methyl-terminated amorphous SiO₂ with residual OH (2.8 Si-CH₃ and 1.4 OH per nm²), a model of SiOCH, reaction [C2H3O2]* + Ru(cymene)(chd) → [C2H3O2]Ru(cymene)* + chd (Ru(cymene)(chd) = (1,3-cyclohexadiene)(p-cymene)ruthenium) at a full inhibitor layer of acetic acid (bound by AcOH + OH* → C2H3O2* + H2O; 0.7 per nm²), at a gas pressure of 10 Pa, in a 1.45 nm² simulation cell by transition-state theory on optB88-vdW//r2SCAN+rVV10 (remark: not checked against measurements; from a constrained structure, not a true saddle; one patch of a glass that a learned potential made; the constraint may raise the top; the slab may have a lower form; the true top may be higher; with estimated vibrations) → log10 of the net rate per site in s⁻¹, ignoring competing reactions (150 °C) -28.2, log10 of the net rate per site in s⁻¹, ignoring competing reactions (250 °C) -23.4, log10 of the net rate per site in s⁻¹, ignoring competing reactions (350 °C) -20.2